r2SCAN run on cubic Al (Fm-3m), substitutional-interstitial W-N pair (W on the Al site), 108-site supercell (remark: not checked against measurements; the interaction reaches far, so further shells and periodic images may matter; may not be converged with the k-mesh; only an order of magnitude, with no vibrational entropy) finished: log10 of the equilibrium pairing constant (the pairs' concentration over the product of the lone atoms', all per host atom, in dilute solution at 100 °C) = 2.6, log10 of the equilibrium pairing constant (the pairs' concentration over the product of the lone atoms', all per host atom, in dilute solution at 400 °C) = 1.9
RPBE on rescaled r²SCAN geometries run on CuAl2 (I4/mcm), H-O pair (interstitial H and interstitial O), θ phase structure, 96-site supercell (remark: not checked against measurements; only an order of magnitude, with no vibrational entropy) finished: log10 of the equilibrium pairing constant (the pairs' concentration over the product of the lone atoms', all per host atom, in dilute solution at 100 °C) = 1.8, log10 of the equilibrium pairing constant (the pairs' concentration over the product of the lone atoms', all per host atom, in dilute solution at 400 °C) = 1.5
r2SCAN run on cubic NiAl (Pm-3m), pair of carbon atoms substituting for nickel in off-center positions, CsCl type structure, 108-site supercell (remark: not checked against measurements; the lone C has another site of nearly the same energy; may include binding to the vacancy beside C; the two sharing one site, which wasn't tried, may be lower; only an order of magnitude, with no vibrational entropy) finished: log10 of the equilibrium pairing constant (the pairs' concentration over the product of the lone atoms', all per host atom, in dilute solution at 100 °C) = 20.7, log10 of the equilibrium pairing constant (the pairs' concentration over the product of the lone atoms', all per host atom, in dilute solution at 400 °C) = 11.5
RPBE on rescaled r²SCAN geometries run on cubic Cu (Fm-3m), substitutional-interstitial F-H pair (F on the Cu site), 108-site supercell (remark: not checked against measurements; only an order of magnitude, with no vibrational entropy) finished: log10 of the equilibrium pairing constant (the pairs' concentration over the product of the lone atoms', all per host atom, in dilute solution at 100 °C) = 2.6, log10 of the equilibrium pairing constant (the pairs' concentration over the product of the lone atoms', all per host atom, in dilute solution at 400 °C) = 1.3
r2SCAN run on cubic Ir (Fm-3m), substitutional-interstitial Al-C pair (Al on the Ir site), 108-site supercell (remark: not checked against measurements; the interaction reaches far, so further shells and periodic images may matter; only an order of magnitude, with no vibrational entropy) finished: log10 of the equilibrium pairing constant (the pairs' concentration over the product of the lone atoms', all per host atom, in dilute solution at 100 °C) = 3.3, log10 of the equilibrium pairing constant (the pairs' concentration over the product of the lone atoms', all per host atom, in dilute solution at 400 °C) = 2.4
r2SCAN run on cubic Mo (Im-3m), C_i–C_i defect pair, 108-site supercell (remark: not checked against measurements; the interaction reaches far, so further shells and periodic images may matter; only an order of magnitude, with no vibrational entropy) finished: log10 of the equilibrium pairing constant (the pairs' concentration over the product of the lone atoms', all per host atom, in dilute solution at 100 °C) = 5.2, log10 of the equilibrium pairing constant (the pairs' concentration over the product of the lone atoms', all per host atom, in dilute solution at 400 °C) = 3.1
r2SCAN run on Rh (Fm-3m), Al-C pair (Al on Rh's site and interstitial C), 108-site supercell (remark: not checked against measurements; only an order of magnitude, with no vibrational entropy) finished: log10 of the equilibrium pairing constant (the pairs' concentration over the product of the lone atoms', all per host atom, in dilute solution at 100 °C) = 2.6, log10 of the equilibrium pairing constant (the pairs' concentration over the product of the lone atoms', all per host atom, in dilute solution at 400 °C) = 2.0